FePd4Co4 (C2/m, No. 12) by HSE06 -> calculated band gap 0.00 eV
MgCd2Zn3Te6 (Pmm2, No. 25), neutral Cd_Te defect (site 3 of 6), 24-atom cell, chemical potentials of the pure elements by HSE06 (remark: doubtful: it includes the strain energy of another functional's geometry) -> formation energy 3.88 eV
Ir2SnPb7 (Cm, No. 8) by r²SCAN -> reflectance at 589 nm 62.99 %, refractive index at 589 nm 3.014, extinction coefficient at 589 nm 4.057, refractive index at 193 nm 0.782, extinction coefficient at 193 nm 2.122
(100) Rb2CuTaS4 surface (Fddd, No. 70), 6.9 Å slab by PBEsol -> surface energy 1.06 J/m2
Sc5Se4 (I4/m, No. 87), Te_Se defect, substitution level 1/12 by r²SCAN+SOC -> density of states within about 0.4 eV of the Fermi level 0.818 states/eV per atom
CsMgKTe2 (C2/m, No. 12) by r²SCAN -> shear modulus (Hill average) 5.63 GPa, Young's modulus (Hill average) 14.70 GPa, Poisson's ratio (Hill average) 0.305, longitudinal speed of sound in a polycrystal 2.416 km/s, transverse speed of sound in a polycrystal 1.279 km/s, elastic Debye temperature 121.0 K
(010) CuNbO3 surface (P-1, No. 2), 13.5 Å slab by PBEsol -> surface energy 0.72 J/m2
(010) Hf2CoSn surface (P2_1/m, No. 11), 7.2 Å slab by r²SCAN -> work function 3.98 eV
Sr5Ga2Sb (Fmmm) by MS-B86bl -> density of states within about 0.4 eV of the Fermi level 0.822 states/eV per atom
La2AuZn4Al3 (P-4m2, No. 115), neutral Au_Zn defect (site 1 of 3), 30-atom cell, chemical potentials of the pure elements by r²SCAN+SOC (remark: doubtful: it includes the strain energy of another functional's geometry) -> formation energy -0.81 eV
YSc4In3N8 (P2/m, No. 10) by GW (G₀W₀@r²SCAN) -> calculated widest gap near the Fermi level 2.057 eV, calculated gap between filled and empty levels 2.057 eV
YAl (Pm-3m, No. 221) by PBEsol -> density of states within about 0.4 eV of the Fermi level 0.402 states/eV per atom